Within r2SCAN, a (0 0 1) slab of Bi4Au2O9 (P-42_1c) is found to have a surface energy σ of 0.37 J m⁻². The (10-11) surface of NaGa3N3H (R3m) was studied in r2SCAN, where its surface energy σ equals 1.56 J m⁻². The (11-20) surface of Bi2Nb3Te5 (R3m) was studied in r2SCAN+rVV10, where its surface energy σ equals 1.31 J m⁻². Within r2SCAN, a (1 1 1) slab of magnesium antimonide (Ia-3) is found to have a surface energy σ of 0.43 J m⁻². A (1 0 3) slab of ThSnN (P4/nmm) was studied in r2SCAN+rVV10, where its surface energy σ equals 1.18 J m⁻². Within r2SCAN, a (0001) slab of Y2Th2N3 (R-3m) is found to have a surface energy σ of 1.13 J m⁻². A (0 0 1) slab of Y2CS (C2/m) was studied in r2SCAN, where its surface energy σ equals 1.04 J m⁻². A (0 1 0) slab of Sn2TeSe (Pmc2_1) was studied in r2SCAN+rVV10, where its surface energy σ equals 0.33 J m⁻². The (001) surface of Cu2Ta4O11 (C2) was studied in r2SCAN+U (remark: may be polar), where its surface energy σ equals 1.25 J m⁻². A (0 1 1) slab of LaAgSe2 (P2_1/c) was studied in r2SCAN, where its surface energy σ equals 0.52 J m⁻². Within r2SCAN+rVV10, a (10-13) slab of SrAgAs (P6_3/mmc) is found to have a surface energy σ of 0.97 J m⁻². A (2 1 1) slab of CaPt6O8 (Pm-3) was studied in r2SCAN, where its surface energy σ equals 1.71 J m⁻². Within r2SCAN, a (1 0 0) slab of Cu2SiTe3 (P4_2/mnm) is found to have a surface energy σ of 0.23 J m⁻². The (10-11) surface of Hf2BiS (P63/mmc) was studied in r2SCAN, where its surface energy σ equals 0.91 J m⁻². A (0 1 0) slab of LuBi3O6 (P2_1/c) was studied in r2SCAN, where its surface energy σ equals 0.60 J m⁻². A (01-12) slab of Sr3Ca3Pb2O8 (R3m) was studied in r2SCAN, where its surface energy σ equals 0.50 J m⁻².